Cs2InSb (Amm2) / revTPSS / volume per atom 49.3 Å^3/atom
AlB2P2As (I-4m2, No. 119), (100) biaxial strain, ε = -1.5% / r2SCAN / volume per atom 14.7 Å^3/atom
InSiS3 (P-31m, No. 162), (0001) biaxial strain, ε = -1% / LDA / volume per atom 20.5 Å^3/atom
VNbC2 (P-6m2, No. 187) / PBEsol / volume per atom 11.7 Å^3/atom
Li2Zn2PSb (R3m, No. 160) / r2SCAN / volume per atom 18.3 Å^3/atom
NaAlAsH (P6_3mc, No. 186), uniaxial strain ∥ [11-20]: +2% / WC / volume per atom 18.7 Å^3/atom
Co3CuAl2 (P4mm, No. 99) / HSE06 (remark: doubtful: it relaxed to a cell whose proportions differ from the given one's by over 8%) / volume per atom 12.7 Å^3/atom
AgZn2AlTe4 (I-42m, No. 121), at 1.5 gigapascals / PBEsol / volume per atom 28.2 Å^3/atom
Si4CGe3 (Amm2, No. 38), at 12 gigapascals / r2SCAN / volume per atom 16.7 Å^3/atom
Sc5Co4Ni (P4/mmm, No. 123), uniaxial strain ∥ [100]: +1.6% / PBEsol / volume per atom 14.7 Å^3/atom
RbTlAu2I4 (I222, No. 23) / PBEsol / volume per atom 37.8 Å^3/atom
FeAuF6 (R-3, No. 148), (10-10) biaxial strain, ε = -0.8% / PBEsol / volume per atom 14.5 Å^3/atom